Computed values

* Ba8GaRh7F40 in P-1: HSE theoretical band gap 2.70 eV
* Mn₃Pd in P4̄m2: r²SCAN density 7.61 g/cm³, energy above competing phases 4 meV/atom, cohesive energy 3.72 eV/atom, states at Fermi level 0.59 per eV per atom
* CdZn₁₁Mo₁₂O₄₈ in C2: r2SCANh net moment 0.00 μB per atom
* LiSmS2 in R-3m, (0001) surface: r²SCAN surface energy 0.34 J/m²
* Pd₅InGe in P4/mmm: r²SCAN energy of formation -0.52 eV per atom
* Sr₃Al₂O₆ (tristrontium aluminate) in R3̄: an estimate of Ce³⁺'s light (r2SCAN+U ΔSCF and a learned potential's force constants, scaled to measurement) estimated energy of Ce³⁺'s 5d-4f emission 2.73 eV
* Sm₂CoC in Immm: r²SCAN volume 21.9 Å³ per atom
* Sr₁₁ZnV₂₄O₇₂ in Pm: r²SCAN net moment 0.00 μB per atom
* AgGa2AsSe2 in I-4m2, neutral Se vacancy, Se-rich: r²SCAN defect formation energy 2.28 eV
* La7Nb24VO72 in P1: r²SCAN density 5.03 g/cm³, energy above competing phases 34 meV/atom, cohesive energy 6.83 eV/atom
* Li₂InAlTe₄ in I4̄, (102) slab: r2SCAN+rVV10 surface energy 0.49 J/m²
* Pt2Cu5Ge in Pbam, neutral Cu vacancy, Cu-rich: r²SCAN defect formation energy 0.62 eV
* Cu2HgSiTe2Se2 in C2: r2SCAN+rVV10, with faces that a learned potential relaxed and DFT didn't formation energy of a 5 nm particle, from slabs that a learned potential relaxed and DFT didn't -0.127 eV per atom
* anorpiment (arsenic trisulfide), Hg(As) center: r2SCAN+rVV10, against HSE06's band edges defect's donor level, below the conduction-band bottom 1.65 eV, defect's acceptor level, above the valence-band top 0.98 eV, defect's deepest level, from the nearer band edge 0.98 eV, peak of the defect's emission 1.62 eV, defect's classical barrier to capture 1.23 eV
* CaHf4N6 in C2/m, neutral N vacancy, N-rich: r²SCAN defect formation energy 3.96 eV
* Sc4Pt3Zn in R-3m: r²SCAN elongation of the equilibrium shape 1.01, flatness of the equilibrium shape 1, mean surface energy of the equilibrium shape 1.325 J/m², formation energy of a 5 nm particle -0.916 eV per atom, sphericity of the equilibrium shape 0.95